DFT results

Ag4TeS5 (P-1) was studied in r2SCAN+rVV10, where its bulk modulus K equals 29 GPa.

Within r²SCAN, HfTi2N2 (#12) is found to have a theoretical bandgap energy of 0.00 eV.

Within r2SCAN+rVV10, the (100) surface of cadmium orthogermanate (Cd2GeO4) (#62) is found to have an E_vac − E_CBM (semilocal DFT) of 4.32 eV and an ionisation energy I at the semilocal level of 6.21 eV.

Within r2SCAN+U, a (111)-oriented copper(II) molybdate-III surface is found to have a surface energy of 0.41 J/m².